crystal  system  method  remark  result
amorphous SiO2 with 1.4 free OH per nm²  etch step (*O)2SiF2 + HF(g) + H2O(g) → (*O)SiF3 + *OH + H2O(g) (HF breaking the Si-O back bond, with H2O as the proton's relay; once the site has reacted with 1 HF), at the Si that starts bonded to F at 1.58, F at 1.58, O at 1.59 and O at 1.61 Å, whose 1.61 Å bond breaks, 1.45 nm² cell  HSE06-D3(BJ)//r2SCAN+rVV10  one patch of a glass that a learned potential made; one site of one small amorphous model; the surface is metastable, as it has a lower form  calculated gap of the thin slab with its surface states (before the step) 7.12 eV; highest occupied level of the slab (before the step, relative to vacuum) -9.14 eV; lowest unoccupied level of the slab (before the step, relative to vacuum) -2.01 eV
H-terminated Si(111) (one H per surface Si atom)  etch step (*Si)3SiCl + HF(g) → (*Si)2SiClF + *SiH (HF breaking the Si-Si back bond), 1.15 nm² supercell  HSE06-D3(BJ)//r2SCAN+rVV10  its k-points omit Γ, so the gap may be too wide  calculated gap of the thin slab with its surface states (before the step) 1.85 eV; highest occupied level of the slab (before the step, relative to vacuum) -5.49 eV; lowest unoccupied level of the slab (before the step, relative to vacuum) -3.64 eV
β-Si₃N₄(0001) with 6.0 × 10¹⁴ OH/cm² and 6.0 × 10¹⁴ NH/cm²  etch step (*N)2(*NH)Si(OH) + HF(g) + HF(g) → (*N)(*NH)SiF(OH) + *NH + HF(g) (HF breaking the Si-N back bond (to *N), with a second HF as the proton's relay), 1.50 nm² supercell  r2SCAN+rVV10  one edge is a state of the slab's back; the surface is metastable, as it has a lower form  calculated gap of the thin slab with its surface states (before the step) 4.63 eV; calculated gap of the thin slab with its surface states (after the step, with any gaseous product gone) 4.64 eV
diamond(110) otherwise covered with H  reaction BH2* → BH* + H* (decomposition of an adsorbed fragment; the group's H moves to a surface C atom that is bonded to its site) at two bonded surface atoms (C-BH2 and bare C), 1.07 nm² surface cell  HSE06-D3(BJ)//r2SCAN+rVV10  its k-points omit Γ, so the gap may be too wide; other bonds change too; the surface rearranged as it relaxed  calculated gap of the thin slab with its surface states (at the transition state) 2.49 eV
bare Si0.5Ge0.5(100), with buckled dimers (p(2×2))  etch step CH3Cl(g) → CH3 (on 1 Ge) + Cl (on 1 Si) (CH3Cl breaking its C-Cl bond), 1.22 nm² cell  r2SCAN+rVV10  its k-points omit Γ, so the gap may be too wide; one random arrangement of the alloy  calculated gap of the thin slab with its surface states (before the step) 0.57 eV; calculated gap of the thin slab with its surface states (at the transition state) 0.61 eV; calculated gap of the thin slab with its surface states (with the products adsorbed) 0.54 eV
H-terminated Ge(110) (one H per surface Ge atom)  etch step (*Ge)(*GeH)2GeH + Cl2(g) → (*Ge)(*GeH)GeHCl + *GeHCl (Cl2 breaking the Ge-Ge chain bond), 1.36 nm² supercell  HSE06-D3(BJ)//r2SCAN+rVV10  its k-points omit Γ, so the gap may be too wide  calculated gap of the thin slab with its surface states (before the step) 2.47 eV; highest occupied level of the slab (before the step, relative to vacuum) -5.14 eV; lowest unoccupied level of the slab (before the step, relative to vacuum) -2.67 eV; calculated gap of the thin slab with its surface states (after the step, with any gaseous product gone) 2.36 eV; highest occupied level of the slab (after the step, with any gaseous product gone, relative to vacuum) -5.50 eV; lowest unoccupied level of the slab (after the step, with any gaseous product gone, relative to vacuum) -3.14 eV
otherwise clean AlN(11-20)  reaction H2O(g) + C2H5* → OH* + C2H6(g) (exchange with a surface group; the molecule's H atom bonds to the surface group's C atom, and the rest of the molecule stays on the surface) at a surface Al atom, a neighbouring N bears H, 1.07 nm² cell  HSE06-D3(BJ)//r2SCAN+rVV10  its k-points omit Γ, so the gap may be too wide  calculated gap of the thin slab with its surface states (before the step) 4.04 eV; highest occupied level of the slab (before the step, relative to vacuum) -6.12 eV; lowest unoccupied level of the slab (before the step, relative to vacuum) -2.08 eV; calculated gap of the thin slab with its surface states (after the step, with any gaseous product gone) 4.31 eV; highest occupied level of the slab (after the step, with any gaseous product gone, relative to vacuum) -6.47 eV; lowest unoccupied level of the slab (after the step, with any gaseous product gone, relative to vacuum) -2.16 eV